Computed values

| Formula | Symmetry | Case | Theory | Remark | Result |
|---|---|---|---|---|---|
| Ti2Hf2MoC5 | R-3m, no. 166 | neutral B interstitial (B_{i}), 40-site supercell, all Δμ = 0 relative to the elemental phases | PET-OMat-S (machine-learned potential) | - | formation energy 1.73 eV |
| MnFeB3(001) slab | Cmcm, no. 63 | film thickness 5.9 Å | PBEsol+DMFT | - | largest lasting moment of a d shell in the paramagnet 2.581 μB; largest instantaneous moment of a d shell 2.973 μB |
| TaMoCo3Al7 | P1, no. 1 | Pb on the Al site (Pb_{Al}) (next to 10 Al, 1 Mo and 1 Ta), 1 of 21 replaced | MACE-MPA-0 (machine-learned potential) | - | substitution energy 2.20 eV |
| Ti6Ir7Al16 | Fm-3m, no. 225 | neutral Ir-site vacancy (V_{Ir}) (site 1 of 2), 29-site supercell | r2SCAN | - | mean outward shift of the defect site's first shell of neighbours -0.015 Å; largest shift of a host atom 0.032 Å |
| Y2CoAg(110) slab | P4/mmm, no. 123 | film thickness 4.7 Å | r2SCAN | - | density of states within about 0.2 eV of the Fermi level 1.001 states/eV per atom; spin polarisation near the Fermi level -18.41 %; largest spin moment on one atom 1.316 μB |
| BiSbSe3 | Pmn2_1, no. 31 | two-dimensional (2D) nanosheet, 3 layers thick | SG4 | - | hole mass (harmonic mean over directions) 0.603 m_e |
| SrPd2ZnGa | I-4m2, no. 119 | neutral Sr-site vacancy (V_{Sr}), 25-site supercell | r2SCAN | - | mean outward shift of the defect site's first shell of neighbours -0.019 Å; largest shift of a host atom 0.110 Å |
| CrAl8(001) slab | I4/mmm, no. 139 | film thickness 3.9 Å | HSE06 | doubtful: it includes the strain energy of another functional's geometry | surface energy 1.16 J/m2 |
| Rh2NiAl(110) slab | Fm-3m, no. 225 | film thickness 10.4 Å | HISS | - | net magnetic moment 0.51 μB/atom |
| PtSbTe(001) slab | P2_13, no. 198 | film thickness 6.5 Å | r2SCAN | - | mean distance to the nearest neighbour 2.665 Å; distance between the film's outermost nuclei 4.923 Å; shortest distance between two atoms 2.634 Å |
| Mg5Pd | P4/mmm, no. 123 | neutral Mg-site vacancy (V_{Mg}) (site 2 of 3), 24-site supercell | r2SCAN | - | mean outward shift of the defect site's first shell of neighbours -0.063 Å; largest shift of a host atom 0.193 Å |
| LaBiO2IBr | Imm2 | - | TASK | - | hole mass (harmonic mean over directions) 1.396 m_e; median energy of the optical transitions 7.551 eV |
| In2BAs3 | P3m1 | neutral B vacancy (site 2 of 2), 48-atom cell, from the pure elements | r2SCAN+D3(BJ)-ATM | doubtful | formation energy -0.51 eV |
| CoCu2(11-20) slab | P-6m2, no. 187 | film thickness 7.4 Å | PBEsol | - | work function 4.52 eV |
| La2Cu2O5 | Pbam, no. 55 | - | PBEsol | - | density of states within about 0.4 eV of the Fermi level 0.250 states/eV per atom |
| Ti2Pd5 | P-1, no. 2 | neutral Ti-site vacancy (V_{Ti}), 28-site supercell, μ_Pd at the Pd-rich limit | r2SCAN+D3(BJ) | doubtful: it includes the strain energy of another functional's geometry | formation energy 1.00 eV |
| Mo2Co2Ni3Si8 | R3m | Ge substituting for Si (site 6 of 8), 1 in 24 | PBEsol | - | substitution energy 0.32 eV |
| Nb10Si6C | P-31m | neutral Si-on-Nb antisite (site 1 of 3), 34-atom cell, from the pure elements | PBEsol | - | formation energy 1.36 eV |
| ScIn2N3 | P3m1 | - | PET-MAD-S 1.6 (machine-learned potential) | - | lowest optical phonon at the zone centre (negative if imaginary) 74.23 cm⁻¹ |
| Ti5Sn3 | P63/mcm | Bi substituting for Sn, 1 in 12 | GAM | doubtful: it includes the strain energy of another functional's geometry | substitution energy 1.06 eV |
| YAgS2 | P-42_1m, no. 113 | neutral Y-site vacancy (V_{Y}), 32-site supercell | r2SCAN | doubtful: the moment doesn't fit the electron count, so bands are partly filled on this k-mesh | calculated widest gap near the Fermi level 1.732 eV; calculated gap between filled and empty levels 0.000 eV |
| ZrIrNi | P2_1/m, no. 11 | - | HSE06 | - | density of states within about 0.4 eV of the Fermi level 0.549 states/eV per atom |
| Ti4Al5 | I4/mmm | neutral Ti-on-Al antisite (next to 8 Al and 4 Ti), 27-atom cell, Al-rich | PBEsol | - | formation energy 1.73 eV |
| Cu2ZnAlSe4 | I-42m, no. 121 | - | TM | - | density of states within about 0.4 eV of the Fermi level 0.506 states/eV per atom |
| VP4(001) slab | C2/m, no. 12 | film thickness 14.6 Å | r2SCAN | - | surface energy 1.44 J/m2 |
| HfTiInN | P-3m1, no. 164 | neutral N-site vacancy (V_{N}) (next to 6 Ti), 32-site supercell, all Δμ = 0 relative to the elemental phases | PET-MAD-S 1.6 (machine-learned potential) | - | formation energy 4.92 eV |
| Mg2SiO4 | I-42d, no. 122 | neutral Si interstitial (Si_{i}), 56-site supercell, all Δμ = 0 relative to the elemental phases | r2SCAN+D3(BJ)-ATM | - | formation energy 6.25 eV |
| Ba4AsSe2 | P2_1/m, no. 11 | - | HSE06 | - | density of states within about 0.4 eV of the Fermi level 0.501 states/eV per atom |
| Sr8In2P | P-1 | neutral Sr vacancy (8-fold site), 33-atom cell | PBEsol | - | density of states within about 0.4 eV of the Fermi level 0.930 states/eV per atom |
| PdAg5Sn2 | P3m1, no. 156 | neutral Pd-site vacancy (V_{Pd}), 32-site supercell, all Δμ = 0 relative to the elemental phases | PET-OMAD-S (machine-learned potential) | - | formation energy 1.08 eV |
| Hf2Pt2S3Se5 | - | two-dimensional (2D) nanosheet | HSE06 | - | calculated widest gap near the Fermi level 1.346 eV; calculated gap between filled and empty levels 1.346 eV |
| ReO2F3 | P21/c | Mo substituting for Re, 1 in 8 | r2SCAN+rVV10 | - | net spin moment of the cell 1 μB; largest spin moment on one atom 0.760 μB |